Q: What does DFT-LDA give for cubic yttrium dodecaboride [Fm-3m] (remark: doubtful: it includes the strain energy of another functional's geometry)?
A: The formation energy per atom is -0.29 eV per atom.

Q: What does r2SCAN meta-GGA give for monoclinic CoRu5Sn6 [C2/m]?
A: The formation energy per atom is -0.04 eV per atom.

Task: estimate the MACE-MPA-0 (machine-learned potential) result for rhombohedral Mn2Pd4InSb [R-3m].
Answer: formation energy per atom -0.39 eV per atom

Q: What does rMS-RPBEl give for hexagonal Ti6NiS2 [P-62m] (remark: doubtful: it includes the strain energy of another functional's geometry)?
A: The formation energy per atom is -0.77 eV per atom.